{"formula": "Ge", "case": "Ta on a lattice site, -1 charge state with 2 unpaired e⁻", "xc": "DFT-r2SCAN", "distance from Ta to Ge (the 4 nearest Ge) [Å]": 2.52, "stretching force constant between Ta and Ge (the 4 nearest Ge) [eV/Å²]": 9.8}